Crystal  Symmetry  System  Theory  Remark  Result
a-InGaZnO₄ (cooling rate 270 K/ps)  -  O atom (neighbours Ga at 1.84 Å (which has 2 O), Ga at 1.94 Å (5 O), In at 2.18 Å (6 O); 2.68 Å from the defect) at an O vacancy holding one H (charge 0; as H on metal; the missing O was bonded to 1 In, 1 Ga and 1 Zn; nearest metals Ga at 1.3 Å, Zn at 2.2 Å, In at 2.3 Å, In at 3.1 Å and Ga at 3.5 Å)  LAK on r²SCAN geometries  not checked against measurements; a learned potential made the glass; it may ionize in a larger cell; this form is never the stable one in HSE06  ¹⁷O isotropic hfcc -49.0 MHz; principal ¹⁷O hyperfine coupling constant of smallest magnitude -36.0 MHz; oxygen-17 principal hyperfine parameter A of intermediate magnitude -36.6 MHz; oxygen-17 principal hyperfine parameter A of largest magnitude -74.5 MHz
tetragonal ZrSiO₄ (zirconium silicate)  I4₁/amd  hydrogen interstitial defect (Hᵢ), charge 0, spin 1/2, about C1 symmetry, nucleus: Si with 4 O at 1.60 to 1.69 Å, 3.87 Å from the atom with the most spin  HSE06  this charge is never the stable one  net spin within the atom's Voronoi cell 0.002 electrons; PAW-sphere s spin population of the atom 0.001 electrons; p-orbital spin population in the atom's PAW sphere 0.001 electrons
silicon (100)-(2×1) surface whose dimers each carry one NH₂ and one H, with NH₂ always on the same side of the row  -  etch step (*Si)2(*SiH)Si(NH2) + HBr(g) → (*Si)(*SiH)SiBr(NH2) + *SiH (HBr breaking the Si-Si back bond), 1.18 nm² cell  HSE06-D3(BJ)//r²SCAN+rVV10  not checked against measurements  energy change on forming the product from the separated reactants at the most favourable site identified -0.43 eV
shorted metal-ferroelectric-metal structure of Pca2_1 Hf₀.₅Zr₀.₅O₂(001) with W(110) as top and bottom electrodes  -  8 cation planes thick, ordered alloy, bcc W strained to fit the film, single domain, polarization counted from cubic fluorite, with Ga in place of all the outermost cations and 1/2 O removed for each outermost cation at its top interface, at the bottom electrode  PBEsol on r²SCAN+rVV10 geometries  the same calculation in r2SCAN+rVV10 missed its lab check; an interface reacted; includes any change in the interface's bonding  change in electron Schottky barrier height on polarization reversal (P away from minus toward the electrode) -0.43 eV
Ru_3 on single-layer MoTe₂  -  lowest heaped or upright form  r²SCAN+rVV10  -  minimum Ru-Ru interatomic distance in the cluster 2.37 Å; d_min to surface Te 2.44 Å; net atomic charge summed over the cluster, Bader method -0.19 e; cluster-projected net spin moment, Hirshfeld scheme 3.4 μB; adhesion energy relative to the free cluster frozen in its supported geometry (positive = bound) 4.02 eV
HF attack on an Al(NH₂)₂(NH₃)-NHAl(NH₂)₂(NH₃) cluster representing AlN with Al–N bond rupture in aqueous medium  -  3 further explicit waters, etchant at 1 mol/L, a path on which the metal first binds the new group  PBE0-D3(BJ)/SMD//B3LYP-D4  this method missed its lab check; the metal has fewer neighbors than in many solids, so may react far more easily than its film; the metal may hold too few waters; ωB97M-V's barriers on metals are below measured ones; forms with a further bridge, which can be much lower, were left out  Gibbs free energy barrier at 25 °C (largest rise from the reactants or any preceding minimum) 50.7 kJ mol⁻¹; decadic logarithm of the Eyring–Polanyi rate per bond in s⁻¹ at 25 °C with etchant at 1 mol dm⁻³ 3.9
(101) facet of SiO₂ in the α-cristobalite phase capped with 4.9 NH₂ per nm²  -  O atom (in C4H10AlO; bonded to C and Al; accepting an H bond from N) of the adsorbed product of the step N-H* + AlMe2(OiPr) → N-AlMe(OiPr)* + CH4, coverage 0.61 per nm²  PBEsol ΔSCF on r²SCAN+rVV10 geometries  its lab check passed, but had no case like this; one of several forms of this termination; the surface is metastable, as it has a lower form; the product may have lower forms  BE(O 1s) relative to E_vac of the surface prior to adsorption (single-line experimental calibration) 535.17 eV; binding energy offset of the oxygen 1s photoemission peak from the substrate's own peak -1.18 eV
interstitial N at the coincidence interface of B20 CoSi(001) with bcc Ta(110)  -  one solute atom per 1.15 nm², matched at 6:15 surface cells, rotated by 1°, Ta strained by 2.7% and -3.2%  RPBE  the same calculation in r2SCAN missed its lab check; an idealized interface, with no sites tried inside the Ta; the interface was relaxed in a higher electronic state; the host has moments that may be an artifact; the conductor would break within itself first  change in Griffith work of interfacial separation per solute atom (Rice-Wang, negative if embrittling), solute on the tantalum fracture surface -0.88 eV